First-principles data

Li₂MnScSe₄ [P2/m]; DFT (r2SCAN); calculated band gap E_g: 0.00 eV
Co₂(AsO₄)Cl [P2₁/m]; r2SCAN+U; calculated band gap E_g: 3.40 eV
Ce(AsO₄)Br [C2/m]; hybrid DFT (HSE06); calculated band gap E_g: 1.50 eV
KEuF₄ [Pnma]; DFT (r2SCAN); calculated band gap E_g: 0.88 eV
EuYAgTe₃ [Cmcm]; hybrid DFT (HSE06); calculated band gap E_g: 1.19 eV
ZnMnCr₂F₈ [C2/m]; hybrid DFT (HSE06); calculated band gap E_g: 3.25 eV
rhombohedral Sb₂Te₃ [R3̄m]; hybrid DFT (HSE06); calculated band gap E_g: 0.43 eV; vs expt.: band gap = 0.3 eV (300 K)
BaGaAlSe₄ [P4/nbm]; hybrid DFT (HSE06); calculated band gap E_g: 2.87 eV
NaLaCu₂As₂ [P3̄m1]; hybrid DFT (HSE06); calculated band gap E_g: 0.00 eV
LaMgFeSnO₆ [Pc]; hybrid DFT (HSE06); calculated band gap E_g: 3.76 eV
ZnIn₈ [I4/mmm]; DFT (r2SCAN); calculated band gap E_g: 0.00 eV
Nb₃C₂As [P6₃/mmc]; DFT (r2SCAN); calculated band gap E_g: 0.00 eV
CoThI [P3̄m1]; hybrid DFT (HSE06); calculated band gap E_g: 0.00 eV
Cs₂U₂O₇ [C2/m]; hybrid DFT (HSE06); calculated band gap E_g: 3.52 eV
PdHf₃S₆ [R3̄]; hybrid DFT (HSE06); calculated band gap E_g: 0.10 eV
LiYO₂ [Pnma]; hybrid DFT (HSE06); calculated band gap E_g: 6.35 eV
KTlIn2Br4 [P2/m]; hybrid DFT (HSE06); calculated band gap E_g: 2.31 eV
KVNiAs₂ [I4̄m2]; hybrid DFT (HSE06); calculated band gap E_g: 0.85 eV
Sc₆In₂ON [Fm3̄m]; DFT (r2SCAN); calculated band gap E_g: 0.00 eV
KFe(SO4)F [C2/c]; hybrid DFT (HSE06); calculated band gap E_g: 4.12 eV
Ga₃O₃N [R3̄m]; hybrid DFT (HSE06); calculated band gap E_g: 3.43 eV
Cu₃ZnSi [R3̄m]; DFT (r2SCAN); calculated band gap E_g: 0.00 eV
CsTl₄Cl₅ [Immm]; hybrid DFT (HSE06); calculated band gap E_g: 3.54 eV
Zr₆MoRh₅ [Cmmm]; DFT (r2SCAN); calculated band gap E_g: 0.00 eV
Ba₂GeO₄ [P2₁/c]; hybrid DFT (HSE06); calculated band gap E_g: 5.17 eV
V6WMo [Amm2]; DFT (r2SCAN); calculated band gap E_g: 0.00 eV
K₃BiBr₆ [P2₁/c]; hybrid DFT (HSE06); calculated band gap E_g: 4.44 eV
C₈H₇Cl₂N₃S [P1̄]; hybrid DFT (HSE06); calculated band gap E_g: 2.93 eV
Na₆OSe₂ [P3̄m1]; hybrid DFT (HSE06); calculated band gap E_g: 2.52 eV
ThNAt [P4/nmm]; hybrid DFT (HSE06); calculated band gap E_g: 3.53 eV
KLi₂BO₃ [Pnma]; hybrid DFT (HSE06); calculated band gap E_g: 5.97 eV
AcSiBr [R3̄m]; r2SCAN+rVV10; calculated band gap E_g: 0.00 eV